First-principles data

rutile TiO2 (space group P42/mnm), interstitial H, charge 0, spin 1/2, about C1 symmetry, nucleus: Ti with 6 O at 1.97 to 2.12 Å, with the most spin / HSE06 (remark: hardly checked against measurements for such a metal; the orbital term is left out, and may be large) / axial component of the ⁴⁷Ti hyperfine tensor, (A∥ − a_iso)/2: 14.0 MHz